| Crystal | Symmetry | System | Functional | Result |
|---|---|---|---|---|
| InNaO | P4/mmm | (001) biaxial strain, ε∥ = +2.4%, ε⊥ = 0 | PET-OMAD-S (machine-learned potential) | energy relative to the unstrained cell 5.623 meV/atom; mean in-plane stress, positive in tension 2.085 GPa |
| NaMn2InS4 | I-42m | - | optB88-vdW | hole mass (harmonic mean over directions) 1.591 m_e; largest spin moment on one atom 4.127 μB |
| CrN₆Nb₃Ti₂ | Cm | - | HSE06 | net moment 0.15 μB per atom |
| Hf2SSe2Te | Cm | +1.2% uniaxial strain along [001] | PBE+D3(BJ) | energy relative to the unstrained cell 0.955 meV/atom; uniaxial stress, positive in tension 1.171 GPa |
| As₃I₃ScV | Pm | -1.2% (001) biaxial strain | PBE+D3(BJ) | net moment 0.28 μB per atom |
| InS | R3m | lattice fixed to that of InSe | PBE+D3(BJ) | mean distance to the nearest neighbour 2.580 Å; mean distance from the S site to its 3 nearest neighbours 2.580 Å |
| Co2NiSn2S2 | C2/m | - | PBEsol | energy of formation -0.44 eV per atom |
| CdTe₂Zn | Pmm2 | +1.5% (001) biaxial strain | PBE | mean electron mass 0.06 electron masses |